With DFT (r2SCAN), we obtain for an In atom (bonded to 6 O; 3.36 Å from the defect) at an O vacancy holding two H (charge 0; as two H on metals; the missing O was bonded to 3 In and 1 Ga; nearest metals Ga at 1.7 Å, In at 2.1 Å, In at 2.3 Å, In at 2.6 Å and Zn at 3.4 Å) in amorphous InGaZnO4 (a-InGaZnO4) (remark: not checked against measurements; a learned potential made the glass; with the core hole its sign may differ) an initial-state In 1s binding-energy shift (relative to its element's mean in the defect-free film) of -0.09 eV and an initial-state In 1s binding-energy shift (relative to the same atom without the defect) of -0.09 eV.